DFT results

1. BO₂N, nanosheet, +1% in-plane uniaxial strain perpendicular to the shortest lattice vector, other dimensions fixed: SevenNet-0 (machine-learned potential) strain energy 0.583 meV per atom, uniaxial stress as force per unit width (positive for tension) 1.069 N/m
2. cristobalite-type boron orthophosphate, uniaxial strain ε = -1% along [110]: PBE strain energy 0.517 meV per atom, uniaxial stress (tension positive) -0.981 GPa
3. aluminum orthotantalate (space group No. 36), biaxially strained by +1.5% in the (001) plane, cell otherwise fixed: PET-OMat-S (machine-learned potential) strain energy 6.440 meV per atom, half-trace of the in-plane stress tensor (compression negative) 5.440 GPa
4. MgZnAl₄O₈ (space group No. 216), biaxially strained by +1.2% in the (001) plane: rigid-ion Morse (force field) strain energy 1.750 meV per atom, half-trace of the in-plane stress tensor (compression negative) 2.462 GPa
5. barium metatitanate (space group No. 38), uniaxial strain ε = -2.4% along [100]: rigid-ion Morse (force field) (remark: doubtful) strain energy 3.204 meV per atom, uniaxial stress (tension positive) -3.463 GPa
6. Mo4S4Se3Te (space group P3m1), +0.75% biaxial strain in the (0001) plane: GFN1-xTB (tight binding) (remark: doubtful: it relaxed to a cell whose proportions differ from the given one's by over 8%) strain energy 1.066 meV per atom, half-trace of the in-plane stress tensor (compression negative) 1.179 GPa
7. TiMoN₂ (space group No. 156), biaxially strained by -1.2% in the (0001) plane: PET-OMat-S (machine-learned potential) strain energy 4.252 meV per atom, half-trace of the in-plane stress tensor (compression negative) -5.996 GPa
8. Hf₂CN (space group No. 166), biaxially strained by -1% in the (0001) plane: MACE-MPA-0 (machine-learned potential) strain energy 4.402 meV per atom, half-trace of the in-plane stress tensor (compression negative) -5.902 GPa